First-principles data

| Compound | System | Functional | Remark | Direct nonradiative multiphonon electron capture cross section at T = 300 K, initial charge state -1 [cm²] |
|---|---|---|---|---|
| baddeleyite-type hafnium oxide | gold replacing hafnium, spin-polarized, total moment 0 μB at charge state -1 and 1 μB at charge state -2 | DD-r2SCAN + one-dimensional multiphonon theory with HSE06 coupling | other routes probably dominate; depends on where the coupling is taken; such values missed their lab check badly, and real capture can be far faster | 2.1e-22 |